formula & symmetry & system & method & theoretical VBM–CBM gap [eV] \\
\hline
CrW2Si2C5 & P3m1 & - & HSE12 & 0.0 \\
ordered ZnSe0.125Te0.875 & P3m1 & - & hybrid DFT (HSE06) & 1.6 \\
Al2Fe3Hf & Cmmm & - & PBEsol+DMFT & 0.0 \\
Sc2AgRbS4 & P-6m2 & on the lattice of RbKSc2S4 & hybrid DFT (HSE06) & 2.7 \\